When AlSnF5 (P21) is calculated with a switching path (energies and Berry phases in r2SCAN), the ideal switching field is 43.4 MV/cm.

We ran a symmetry test for polarity (on r2SCAN+D4's structure) on H2SO4 (sulphuric acid) (C2/c) and found that its ideal switching field is 0.0 MV/cm.

We ran a switching path (energies and Berry phases in r2SCAN+rVV10) on MnH3AsO6 (P63) and found that its ideal switching field is 9.0 MV/cm.

When Ag2GeS3 (Cmc21) is calculated with a switching path (energies and Berry phases in r2SCAN+rVV10), the ideal switching field is 33.8 MV/cm.

We ran a switching path (energies and Berry phases in r2SCAN+rVV10) on Cs2TeS2 (Cmc21) and found that its ideal switching field is 19.8 MV/cm.

When 2H-LiNbSe2 is calculated with a symmetry test for polarity (on r2SCAN+rVV10's structure), the ideal switching field is 0.0 MV/cm.

When TiO(OH)2 (Ima2) is calculated with a switching path (energies and Berry phases in r2SCAN+rVV10), the ideal switching field is 5.6 MV/cm.

We ran a switching path (energies and Berry phases in r2SCAN+rVV10) on H5O2F (P21) and found that its ideal switching field is 23.0 MV/cm.